Simulation summary

Calculations on cubic ZrY3 (Pm-3m, no. 221) with DFT (LDA) yield a calculated band-gap energy of 0.00 eV.